DFT results

Q: What does HSE06 give for GeSn3TeSe3 (Imma) (Imma order with 50% unlike pairs) (remark: doubtful: it includes the strain energy of another functional's geometry)?
A: The relative energy E_rel (reference: Amm2 ordering) is 30.71 meV per atom.

Task: estimate the HSE06 result for brownmillerite Ca2Al2O5 (at 2 GPa).
Answer: calculated band-gap energy 5.37 eV